GeSb₂Te₄ [R3m], atomically thin sheet, 1-layer slab by hybrid DFT (HSE06) (remark: doubtful) => electron affinity (EA) 4.77 eV
CoMnPd₂ [Pmmm], (110) facet, 4.4 Å thick layer by revPBE => magnetic moment per atom 1.69 Bohr magnetons per atom
ordered Mg₀.₅Cd₀.₅F₂ [P4/mmm], neutral antisite magnesium on the cadmium sublattice (MgCd), 24-atom host supercell, chemical potentials taken from the elemental phases by DFT-PBEsol => defect formation enthalpy ΔHf -3.65 eV
Al₃NO₃ [R3̄m] by hybrid DFT (HSE06) => calculated largest spacing between adjacent energy levels near the Fermi level 5.776 eV, calculated energy of the lowest unoccupied state relative to the highest occupied state 5.776 eV
orthorhombic perovskite F₃MgNa, (100) facet, 8.2 Å thick layer by DFT-PBEsol => surface energy 0.69 J/m^2
CuIrNiRu [Pmm2], (110) facet, 4.4 Å thick layer by DFT (LDA) => WF 5.34 eV
ordered Li₀.₅K₀.₅F [I4̄2d] by PET-MAD-S 1.6 (machine-learned potential) => formation energy from the elements -3.03 eV atom⁻¹
C₃Mo₂Nb₃Ti [P3m1] by DFT-PBE => formation energy from the elements -0.46 eV atom⁻¹
Hf₂Se₆Zr [P3̄m1], phosphorus atom occupying a selenium lattice site (PSe) (site 2 of 3), 16.7% P-doped by rSCAN (remark: doubtful) => total magnetization of the cell 0.149 Bohr magnetons, maximum spin magnetic moment on a single atom 0.049 Bohr magnetons
Ge₂Hf₃ [P4/mbm] by DFT-PBEsol => cell parameter a 7.098 Å, unit-cell parameter c 3.655 Å [experiment: a = 7.06, c = 3.72 Å (U3Si2 type)]
AgAuTi₆ [Fm3̄m], neutral titanium vacancy (VTi), supercell size: 32 atoms by DFT (r2SCAN) (remark: doubtful) => total magnetization of the cell 26.48 Bohr magnetons
AsGa₃PSb [P3m1] by DFT-PBEsol => formation energy from the elements -0.22 eV atom⁻¹
CNNb₂ [Imm2], sulfur atom occupying a nitrogen lattice site (SN), 25% S-doped by DFT-PBE => cell parameter a 3.060 Å, cell length b 5.861 Å, unit-cell parameter c 5.278 Å, avg. dopant–NN distance (6 neighbors) 2.393 Å, volumetric strain based on volume per atom 5.371 %
BiLiO₄Pd₂ [P4/nmm] by DFT-PBEsol => calculated electronic band gap 0.23 eV
CrSiTe₃, atomically thin sheet by rSCAN => magnetic moment per atom 0.60 Bohr magnetons per atom
CrGeTe₃ [R3̄], atomically thin sheet, 2L by r²SCAN+rVV10 => ionization energy 5.11 eV
N₃Ti₂Zr [I4/mmm], (110) facet, 4.4 Å thick layer by MACE-MPA-0 (machine-learned potential) => surface energy 1.39 J/m^2
Hf₂S₆Zr [C2/m], atomically thin sheet, 2L by RPBE => calculated minimum direct band gap 1.203 eV
ordered Cd₀.₅Zn₀.₅Se [R3m], (112̄0) facet, 4.1 Å thick layer by HSE06@PBE => electron affinity (EA) 3.39 eV
ordered In₀.₅Al₀.₅P₀.₅As₀.₅ [Cc], (010) facet, 8.2 Å thick layer by DFT-PBEsol => ionization energy 5.36 eV
delafossite CuInO₂ by MACE-MPA-0 (machine-learned potential) => formation energy from the elements -1.28 eV atom⁻¹
C11b CuHf₂, neutral hafnium vacancy (VHf), biaxially strained by -1% in the (001) plane, cell of 27 atoms by DFT-PBEsol => mean outward relaxation of the nearest neighbours around the defect 0.002 Å, maximum host-atom displacement 0.079 Å
O₅Ta₂ [Cmmm] by vdW-DF-C09 => calculated largest spacing between adjacent energy levels near the Fermi level 2.006 eV, calculated energy of the lowest unoccupied state relative to the highest occupied state 2.006 eV [experiment: O5Ta2 (phase not stated): band gap 3.9 eV]
ordered Ge₀.₅Si₂.₅N₄ [Pm], neutral nitrogen vacancy (VN) (site 5 of 8), 28-atom host supercell, chemical potentials taken from the elemental phases by DFT-PBE (remark: doubtful) => defect formation enthalpy ΔHf 5.41 eV